Calculated properties

(101) surface of α-cristobalite SiO2 with 4.9 Q³ silanols/nm², gain peak (mostly the C-O stretch of CO bonded to Ru; the lower in wavenumber of 2 such) in the infrared difference spectrum (after less before, reacting groups only, field normal to the surface, 20 cm-1 line width) of the step O-Ru(C5H5)(CO)2* + H2O → O-Ru(OH)(CO)2* + CpH (earlier: RuCpEt(CO)2 binds at O-H and loses Et as C2H6), 1.6 nm² cell / r²SCAN+rVV10 (remark: such values missed their lab check in r2SCAN+rVV10; the product may have lower forms) / harmonic vibrational frequency 2070 cm^-1